Simulation summary

| Formula | Space group | System | Method | Remark | ¹⁷⁷Hf Fermi contact hyperfine interaction [MHz] | ¹⁷⁷Hf anisotropic hyperfine parameter b (A∥ = a + 2b) [MHz] |
|---|---|---|---|---|---|---|
| monoclinic HfO2 | P2_1/c, no. 14 | Zr–H complex (Zr_Hf–H_i), charge 0, spin 1/2, about C1 symmetry, nucleus: Hf with 7 O at 2.05 to 2.25 Å, 3.53 Å from the atom with the most spin | r2SCAN on HSE06 geometries | hardly checked against measurements for such a metal; this charge is never the stable one; the isotropic part lacks core polarization | 9.28 | -0.34 |